Calculated properties

At the r²SCAN level, Ni3Pd4 [I4/mmm] shows a largest atomic moment of 1.03 μB, a magnetisation of 0.51 T, a size of the spin polarisation at Fermi level of 76 % and a lead of parallel spins over the best other order of 8 meV per magnetic atom. At the r2SCAN+rVV10 level, MgIrAs2Se6 [P21] shows an energy above competing phases of 81 meV/atom. At the r2SCAN+U level, strontium chromium oxide (SrCr2O4) [Pmmn, no. 59] shows a density of 4.83 g/cm³ and an energy above competing phases of -63 meV/atom. At the r²SCAN level, yttrium scandium oxide (YScO3) [R3c, no. 161] shows a Debye mean of the sound speeds of 4.51 km/s, a highest sound speed in any direction of 8.10 km/s, a lowest sound speed in any direction of 3.88 km/s, an acoustic impedance of a polycrystal of 35.0 MRayl and a least lattice thermal conductivity at 300 K by Cahill's model of 1.25 W/(m K). According to r²SCAN, Sr2Mn2OSe2F2 [I4/mmm, no. 139] has a density of 5.11 g/cm³, an energy above competing phases of -9 meV/atom and a cohesive energy of 4.77 eV/atom. According to r2SCAN+rVV10, CuPI5 [P1, no. 1] has a density of 4.77 g/cm³, an energy above competing phases of 39 meV/atom, a cohesive energy of 2.21 eV/atom and a states at Fermi level of 0.64 per eV per atom. According to PBEsol+DMFT at 600 K with J = 0.8 eV and a fixed double counting, titanium manganese nickel silicide (Ti2MnNiSi2) [P2_1/m, no. 11] (j: 0.8, double counting: fixed, bands: pbesol, kelvin: 600) has a magnetic ions' share of the states at the poorer edge of the gap by DMFT, taken as 0 if there is no gap or a wide band sets it of 0.00 %. According to r²SCAN, AgHf2O3(BO3) [C2/c, no. 15] has a formation energy of -2.91 eV/atom.